Computed values

crystal, case, functional, remark, result
SiF4 adsorbed on the Ru (0001) facet, -, rev-vdW-DF2, this method missed its lab check, "adsorption energy (negative values indicate binding) -0.21 eV; ΔEf (vs. HF(g), SiH4(g), H2(g)) -5.36 eV"
HF adsorption on Si(100)-2×1 with a single Br on each atom of every dimer, "coverage 0.85 per nm², intact", RPA+rSE@PBEsol//r²SCAN+rVV10, not checked against measurements, E_ads (negative for stable adsorption) -0.24 eV
Zr(NMe2)4 adsorbed on α-cristobalite SiO2(101) with 4.9 single silanols per nm², "coverage 0.61 per nm², intact", RPBE-D3//r²SCAN+rVV10, "the same calculation in r2SCAN+rVV10 missed its lab check; at best metastable, as a reacted form is lower in r2SCAN+rVV10", E_ads (negative for stable adsorption) -1.16 eV
"COS adsorbed on bare NiSi(010), in the setting Pnma, whose b is the shortest axis", "coverage 0.89 per nm², intact", vdW-DF2, "not checked against measurements; the thin slab distorts; the surface is metastable, as it has a lower form", E_ads (negative for stable adsorption) -0.69 eV
"SiMe3(NH2) adsorbed on hydroxylated α-Al2O3(0001), with 15.3 bridging OH per nm²", "coverage 0.73 per nm², intact", RPBE-D3//r²SCAN+rVV10, not checked against measurements, E_ads (negative for stable adsorption) -0.74 eV
"atomic O adsorbed on fluorinated β-Ga2O3(010), with 2.9 terminal F and 8.7 bridging F per nm²", coverage 0.73 per nm², r²SCAN+rVV10, "not checked against measurements; the surface is metastable, as it has a lower form; a bond of the surface opens", E_ads (negative for stable adsorption) -1.53 eV; adsorption energy relative to ½ O2 1.30 eV
Mo((CH3)3CN)2(N(CH3)2)2 adsorbed on Mo(110) precovered with 1.1 (CH3)3CN per nm², 1.75 nm² cell, r²SCAN+rVV10//rev-vdW-DF2, the same calculation in rev-vdW-DF2 missed its lab check on clean surfaces; an adsorbed state may be short-lived, adsorption energy (negative values indicate binding) -4.85 eV; adsorption energy relative to that on the clean surface (positive = destabilized) 0.42 eV
CO2 adsorbed on the amorphous InGaZnO4 surface carrying 6.9 OH per square nanometre, "coverage 0.86 per nm², intact", HSE06-D3//r²SCAN+rVV10, "not checked against measurements; one small patch, and a learned potential made the glass; the surface is metastable, as it has a lower form; at best metastable, as a reacted form is lower in r2SCAN+rVV10; a bond of the surface opens", E_ads (negative for stable adsorption) -0.83 eV